r2SCAN+rVV10//rev-vdW-DF2 run on O2 on the N/Ti-terminated (100) surface of TiN (remark: the same calculation in rev-vdW-DF2 missed its lab check on binding energies) finished: adsorption free energy in the harmonic approximation at 200 °C and 10 Pa = -1.95 eV, adsorption free energy in the harmonic approximation at 300 °C and 10 Pa = -1.69 eV, adsorption free energy in the harmonic approximation at 400 °C and 10 Pa = -1.44 eV